Simulation summary

Ca2BiSbO6 [R3] | r²SCAN | average electron effective mass 0.70 m0
KNdS2 [R-3m] | r²SCAN+rVV10 | average electron effective mass 0.56 m0
K4GeO3(NH2)2 [P21/c] | r²SCAN | average electron effective mass 0.49 m0
La6ZnGe2S14 [P3] | r²SCAN | average electron effective mass 1.10 m0
RbK(OH)Cl [P21/m] | r²SCAN | average electron effective mass 0.46 m0
Ag4MgO6 [R-3m] | r²SCAN | average electron effective mass 1.30 m0
Sc3SI4Br3 [P3m1] | r²SCAN+rVV10 | average electron effective mass 1.90 m0
Zr11VO24 [Pmm2] | r²SCAN+U | average electron effective mass 5.70 m0
PbAl2(SeO3)4 [P1] | r²SCAN | average electron effective mass 1.40 m0
Zn(O2)F2 [P2/c] | r²SCAN+rVV10 | average electron effective mass 13.00 m0
ZrOSCl6 [P21/c] | r²SCAN+rVV10 | average electron effective mass 3.90 m0
C10H7Br5O2 [Cc] | r²SCAN+rVV10 | average electron effective mass 2.50 m0
C6H12O6 [P21] | r²SCAN+rVV10 | average electron effective mass 2.00 m0
Ra2Pb3O8 [C2/m] | r²SCAN | average electron effective mass 0.36 m0
TlSO3Cl [R-3m] | r²SCAN | average electron effective mass 1.50 m0
Ba4Zn3F14 [P-62m] | r²SCAN | average electron effective mass 0.60 m0
KPb2LaSe4 [P2/m] | r²SCAN+rVV10 | average electron effective mass 0.41 m0
LiCuInF6 [P42nm] | r²SCAN | average electron effective mass 45.00 m0
CdInF3 [C2/m] | r²SCAN+rVV10 | average electron effective mass 0.57 m0
NiMnO(BO3) [Pc] | r²SCAN+U | average electron effective mass 8.00 m0
Sr2P7Br [P21/m] | r²SCAN | average electron effective mass 0.67 m0
CdSiAsP [Cc] | r²SCAN | average electron effective mass 0.37 m0
Ti2I5Br [Amm2] | r²SCAN+U+rVV10 | average electron effective mass 3.50 m0
CsLi2TeCl [I4mm] | r²SCAN+rVV10 | average electron effective mass 0.49 m0
NbS2ICl [P-1] | r²SCAN+rVV10 | average electron effective mass 1.30 m0
Sc2(CO3)3 [I213] | r²SCAN | average electron effective mass 12.00 m0
Ag3CrF6 [R-3c] | r²SCAN+U | average electron effective mass 0.55 m0
BaMn2V2O8 [I41/acd] | r²SCAN+U | average electron effective mass 21.00 m0
Y2CuInSe4 [Cmcm] | r²SCAN+rVV10 | average electron effective mass 0.60 m0
CH6N2 [P21/c] | r²SCAN+rVV10 | average electron effective mass 1.20 m0
NaUGeO5 [C2/c] | r²SCAN+U | average electron effective mass 3.80 m0
LiCa2MnH6 [Fm-3m] | r²SCAN | average electron effective mass 2.70 m0